First-principles data

crystal & symmetry & case & method & remark & result \\
\hline
HfO2 & Pca21 & F on O's site next to La on Hf's site, charge -1, spin 1/2, on the O site with 3 Hf at a mean 2.10 Å, about C1 symmetry, nucleus: F with 2 Hf at 2.15 to 2.17 Å and 1 La at 2.47 Å, part of the defect, 2.15 Å from the atom with the most spin & PBEsol on HSE06 geometries & this charge is never the stable one; the electron may be partly the host's own & net spin on the atom (in its Voronoi cell) 0.007 electrons \\
amorphous In-Ga-O with In:Ga = 1:2 & - & O atom (bonded to 2 Ga; 2.62 Å from the defect) at an O vacancy holding two H (charge 0; as two H on metals; the missing O was bonded to 3 Ga; nearest metals Ga at 1.9 Å, Ga at 2.3 Å, Ga at 2.4 Å, Ga at 2.9 Å and Ga at 3.0 Å) & HSE06 on r2SCAN geometries & such values missed their lab check; a learned potential made the glass & quadrupole coupling C_Q of ¹⁷O -7.70 MHz \\
gas-phase dissociation CrO2Et2 → CrO2Et + C2H5 & - & - & ωB97M-V//ωB97X-D3(BJ) & not checked against measurements; unsure, as CCSD(T) disagrees; the double hybrid and the other functionals disagree & bond dissociation energy at 0 K 1.76 eV \\
sphalerite-structure Al$_{0.75}$Sc$_{0.25}$N:(Ca,Si) with 2.08 at.% Ca and 2.08 at.% Si relative to all cations & - & zero stress, one Al$_{34}$Sc$_{12}$SiCaN$_{48}$ special quasirandom structure (SQS) & r2SCAN+rVV10 & - & effective coordination number of Si 4.0; mean bond length of Si 1.788 Å; effective coordination number of N 3.8; mean bond length of N 1.933 Å \\
a shorted capacitor of polar (Pca21) Hf0.5Zr0.5O2 (001) between N-ended TiN(111) electrodes & - & 8 cation planes thick, ordered alloy, rock-salt TiN strained to fit the film, abrupt single-domain model, polarization counted from cubic fluorite, with 1/2 O removed for each outermost cation at its top interface, polarized away from the top interface, planes counted from the interface that the polarization points away from & r2SCAN+rVV10 & not checked against measurements & mean cation Bader charge in cation plane 7 2.67 e; mean cation Bader charge in cation plane 8 2.60 e \\
the reaction Hf(NH3)I* → Hf(NH3)* + I* on Hf/N-terminated HfN(100) & - & - & harmonic transition-state theory on optB88-vdW//rev-vdW-DF2 & the same calculation in rev-vdW-DF2 missed its lab check on barriers; a lower minimum than the products' lies just after the saddle & log10 of the backward rate constant in s⁻¹ (300 °C, per site at unit coverages) 13.1 \\
amorphous Ga-Zn-O with Ga:Zn = 2:1 & - & O atom (bonded to 2 Ga and 1 Zn; 2.62 Å from the defect) at interstitial H (charge -1; as H on metal; nearest metals Ga at 1.6 Å, Ga at 2.5 Å, Zn at 2.6 Å, Ga at 2.9 Å and Ga at 3.1 Å) & LAK on r2SCAN geometries & such values missed their lab check; a learned potential made the glass; usually not the lowest form at this charge & quadrupole coupling C_Q of ¹⁷O 5.22 MHz \\
H–Si(100)(2×1) with one Si–H bond per dimer atom & - & C atom (in C11H21O2; bonded to 3 H and C; one of 6 alike) of reacted 2,2,6,6-tetramethyl-3,5-heptanedione (enol) (turned into C11H21O2 (with H from the slab, on Si)), θ = 0.42 nm⁻² & PBEsol ΔSCF on r2SCAN+rVV10 geometries & not checked against measurements; other products may be lower & core-level C 1s binding-energy shift (relative to C bonded to 3 H and C in gaseous Hthd, a mean over 6 such atoms) -0.97 eV \\
β-Ga$_2$O$_3$ & C2/m, #12 & nitrogen–lithium defect pair (N$_{\mathrm{O}}$–Li$_{\mathrm{Ga}}$), defect charge 0, electron spin 1/2, O site with 3 O–Ga bonds averaging 1.91 Å and Ga site with 6 Ga–O bonds averaging 2.00 Å, symmetry approx. C1 & DD-PBE0 on HSE06 geometries & - & net spin on all the Ga atoms 0.00 electrons; net spin on all the Li atoms 0.00 electrons; net spin on all the N atoms 0.72 electrons; net spin on all the O atoms 0.27 electrons \\
wurtzite GaN & P63mc & B on Ga's site next to Mg on Ga's site, charge 0, spin 1/2, about C1 symmetry, nucleus: N with 3 Ga at 1.93 to 1.94 Å, with the most spin & HSE06 hybrid DFT & - & principal ¹⁴N hyperfine value (smallest in size) -6.06 MHz; principal ¹⁴N hyperfine value (middle in size) -6.13 MHz; principal ¹⁴N hyperfine value (largest in size) 108 MHz; core-polarization part of the isotropic ¹⁴N hyperfine coupling -38.6 MHz \\
MgSiO$_3$ with an amorphous structure & - & one Kr atom, at one cell's bottleneck, in a ring of 3 Mg, 6 Si and 9 O atoms, centred 1.11 Å from the nearest atom of the undisturbed glass, closest contact Kr to O 2.61 Å & rev-vdW-DF2 on r2SCAN+rVV10 geometries & not checked against measurements; a learned potential made the glass; bonds of the glass change; a lower path may be missing & barrier to permeation (highest point of the easiest path through the glass, relative to the free gas) 4.33 eV; barrier to diffusion (highest point of the easiest path through the glass, relative to the lowest site) 3.05 eV \\
extra oxygen atom in an interstitial position near the boundary between HfO$_2$ (amorphous) and WS$_2$ (monolayer) & - & 0.3 Å into the monolayer WS2 from interface 1, bonded to 3 Hf at charge +1, bonded to 3 Hf at charge -2 & HSE06+D3(BJ) & one site in one model; shallow levels aren't counted; includes a wider rearrangement of the stack; the defect moves or rebonds away from this site; its depth differs with its charge & stable charge with the Fermi level at the VBM of monolayer WS2 0.00 e; stable charge with the Fermi level at the CBM of monolayer WS2 -2 e \\
SiMe3(NMe2) adsorbed on diamond(111), with one H on each top C atom & - & coverage 1.14 × 10¹⁴ cm⁻², molecular state & RPBE-D3//r2SCAN+rVV10 & not checked against measurements & adsorption energy (negative if bound) -0.48 eV \\
gas-phase protolysis NbH3Cp2 + CH3OH → NbH3(CH3O)Cp + CpH & - & - & transition-state theory with Eckart tunneling on ωB97M-V//ωB97X-D3(BJ) & this method missed its lab check on rates & log10 of the reaction probability per collision (100 °C, high-pressure limit) -25.4; log10 of the reaction probability per collision (200 °C, high-pressure limit) -21.0; log10 of the reaction probability per collision (300 °C, high-pressure limit) -18.2; log10 of the reaction probability per collision (400 °C, high-pressure limit) -16.1 \\
zinc-blende GaAs & - & vacancy–copper defect pair (V$_{\mathrm{As}}$–Cu$_{\mathrm{Ga}}$), charge +1, atom: As with 1 Cu at 2.30 Å and 3 Ga at 2.41 to 2.44 Å, 2.3 Å from the defect & HSE06 ΔSCF on r2SCAN geometries & such values missed their lab check; one k-point can split like atoms by about 0.3 eV & core-level As 3d binding-energy shift (relative to the perfect crystal) -0.32 eV \\
HfZrO$_4$ & Pc, #7 & yttrium–scandium defect pair (Y$_{\mathrm{Hf}}$–Sc$_{\mathrm{Hf}}$), polar orthorhombic phase, Hf and Zr in alternate (001) planes, charge -1, spin 1/2, about C1 symmetry, nucleus: Zr with 7 O at 2.04 to 2.24 Å, 2.14 Å from the atom with the most spin & DD-PBE0 on HSE06 geometries & this charge is never the stable one; the isotropic part lacks core polarization & axial ⁹¹Zr hyperfine coupling b (A∥ = a + 2b) 0.35 MHz \\
Si:Be (Fd-3m, [Be] = 7.7×10²⁰ cm⁻³, 1.56% of Si sites) & - & regularly spaced neutral dopants, constrained to the pristine r2SCAN cell, no SO coupling & LAK on r2SCAN geometries & not checked against measurements & shift of the valence band edge on doping (aligned at the host's cores) 0.227 eV; spectral weight kept by the valence band edge 89 %; share of the valence band edge on Be 5.8 %; shift of the conduction band edge on doping (aligned at the host's cores) 0.103 eV; spectral weight kept by the conduction band edge 99 %; share of the conduction band edge on Be 0.5 % \\
gaseous SeCl(NMe2) & - & name: chloro(dimethylamido)selenium & binary-encounter-Bethe (BEB) theory on G0W0 levels//ωB97X-D3(BJ) & this method missed its lab check & peak total electron-impact ionization cross section 16.2 Å² \\
Zn on W's site in amorphous WSi2 & - & mean over sites & r2SCAN meta-GGA & not checked against measurements; a learned potential made the glass; sites were chosen for an easy hop of the host's atom & barrier to hop into a neighbouring W vacancy 0.68 eV \\
the second intermediate in the aqueous cleavage of the Ge-O bond of Ge(OH)F2-OSiH3 (a cluster model of SiGe's oxide) by water & - & 3 further explicit waters, in pure water, associative path; at this point: adduct & B3LYP-D4/C-PCM & - & Ge-O distance (bond to the leaving group) 1.839 Å \\
reaction SiH3N(CH3)2* → N(CH3)2* + SiH3* on Ni-terminated δ-Ni2Si(100) (axes b < a < c) precovered with 2.9 CH2CHCH2 per nm² & - & slab cell with a surface area of 1.05 nm² & harmonic transition-state theory on RPBE//rev-vdW-DF2 & the layer rearranges into a higher form than its reference, and a lower one may exist; it may split as it lands; the barrier may be too high, as the path starts above the reactants' lowest state; may be too fast, as any rise to the separated fragments isn't counted & log10 of the forward rate constant in s⁻¹ (200 °C) -7.2; log10 of the forward rate constant in s⁻¹ (300 °C) -3.9; log10 of the forward rate constant in s⁻¹ (400 °C) -1.6 \\
Si$_{0.5}$Ge$_{0.5}$(100)-(2×1):H, one H per dimer atom, with an added O areal density of 1.6 nm⁻² & - & recoil ejection of SiH from the surface, SiH launched outward along the surface normal with 11.69 eV, all its atoms moving at one velocity, 2 Si-Ge and 1 Si-O surface bonds, Si 1.36 Å below the highest atom, 1.22 nm² cell at 0 K, single run & r2SCAN molecular dynamics & - & rise of the SiH (at 73.93 fs) 3.50 Å; rise of the SiH (at 94.84 fs) 4.01 Å \\
Cl on O's site in amorphous In-Zn oxide (In:Zn = 1:5) & - & mean over sites, Fermi level at the conduction band minimum, against ½Cl2 and ½O2 & HSE06 (relaxed in HSE06) & a learned potential made the glass; not checked against measurements; the sites that gave a value needn't be typical; some sites trap no further electrons; some of its traps are shallow in r2SCAN, and may ionise in a larger cell & formation energy (charge -1) 3.35 eV \\
silver (100) surface, bare before adsorption, with 6.0 × 10¹⁴ O atoms/cm² adsorbed & - & reaction O(g) → O(surface), 1.33 nm² slab cell & rev-vdW-DF2//r2SCAN+rVV10 & r2SCAN+rVV10 missed its lab check & mean reaction energy (from zero up to this coverage) -3.73 eV \\